Calculated properties

When InB3AsPSb2 in I212121 is calculated with r2SCAN (remark: doubtful: the gap is so narrow that the bands may be crossed or inverted), the theoretical E_gap is 0.1 eV.

We ran HSE06 on Ca2TaO3 in Immm (at 12 GPa) and found that its theoretical E_gap is 0.0 eV.

When Ti4N3O in Cmmm (at the lattice parameters of Ti4C3O) is calculated with HSE06, the theoretical E_gap is 0.0 eV.

When B2 TiIr (at p = 8 GPa) is calculated with HSE06, the theoretical E_gap is 0.0 eV. In the lab, TiIr (phase not stated) at ambient pressure shows a band gap of 0 eV (a metal, no gap).

We ran PBEsol on Mo6SnPb in P4/mmm and found that its theoretical E_gap is 0.0 eV.

When BaCaAg2As2 in P-3m1 (+1.5% strain along the [11-20] axis, no transverse cell relaxation) is calculated with HSE06, the theoretical E_gap is 0.4 eV.

When In3TiSn2O6 in C2/m is calculated with EV93, the theoretical E_gap is 0.0 eV.

When La3GeS2 in C2/m (Immm ordered phase) is calculated with HSE06, the theoretical E_gap is 0.0 eV.

We ran GAM on CuMn3Ag2 in Pm and found that its theoretical E_gap is 0.0 eV.

We ran r²SCAN+D3(BJ) on MnFeSe2 in P-4m2 (+3% strain along the [001] axis, no transverse cell relaxation) and found that its theoretical E_gap is 0.0 eV.

When Nb2Ag in Fmmm is calculated with PBEsol, the theoretical E_gap is 0.0 eV.

We ran rVV10 on C10H10Cl2N2Pd in C2/m and found that its theoretical E_gap is 2.1 eV.

When In4AlAsSb4 in R3m ((0001) biaxial strain, ε_∥ = -1.5%, ε_⊥ = 0) is calculated with TM, the theoretical E_gap is 0.0 eV.

We ran optPBE-vdW on Ga4NP2Sb in Pm and found that its theoretical E_gap is 0.0 eV.

When ordered Rh3Al2.5Ga1.5 in Pm is calculated with PBEsol, the theoretical E_gap is 0.0 eV.

When C2H9N4O4As in Cc is calculated with RS-DDH, the theoretical E_gap is 8.4 eV.

We ran r2SCAN on ScPt2Ge in Cmcm and found that its theoretical E_gap is 0.0 eV.

When HfTiRuCo in P4mm is calculated with TM, the theoretical E_gap is 0.0 eV.

We ran PBEsol on CuVF6 in R-3 (on the lattice of CrVF6) (remark: doubtful: the gap is so narrow that the bands may be crossed or inverted) and found that its theoretical E_gap is 0.1 eV.

We ran PBEsol on RhCo in R-3m and found that its theoretical E_gap is 0.0 eV.

When MAX-phase Ta2GaC (at p = 16 GPa) is calculated with rSCAN, the theoretical E_gap is 0.0 eV.

When Nb2BiS6 in C2/m (-1.5% biaxial strain in the (001) plane) is calculated with r²SCAN-L, the theoretical E_gap is 0.0 eV.

We ran HSE06+D3 on Ti3PtS8 in R-3m ((0001) biaxial strain, ε = +3%) and found that its theoretical E_gap is 1.1 eV.

When C6HCl2N3O6 in C2 (at 1.5 GPa) is calculated with HSE06+D3, the theoretical E_gap is 3.7 eV.

When C14H24Si2 in C2/m is calculated with HISS, the theoretical E_gap is 6.1 eV.

When As2S2Se in R3m is calculated with B1WC, the theoretical E_gap is 1.2 eV. Experiment gives As2S2Se (amorphous) an optical gap of 2.1 eV.

We ran HSE06 on HfPtSe2Te2 in C2/m and found that its theoretical E_gap is 0.0 eV.

We ran r²SCAN+rVV10 on MnRuBr6 in C2/m (-2.4% biaxial strain in the (010) plane) and found that its theoretical E_gap is 0.0 eV.

When NaCl in R3m ((11-20) biaxial strain, ε = +1.5%) is calculated with PBEsol+D3, the theoretical E_gap is 4.9 eV. In experiments on unstrained NaCl (Fm-3m), the band gap is 9.0 eV (approximate value).

We ran revTPSS on TiPt3 in Pmmn (on the lattice of TiAu3) and found that its theoretical E_gap is 0.0 eV.

When C8H7ClO2Ru in P-1 ((001) biaxial strain, ε = +2%) is calculated with r²SCAN+D3(BJ), the theoretical E_gap is 2.9 eV.

We ran rVV10 on C6N12O16 in P21/c and found that its theoretical E_gap is 2.6 eV.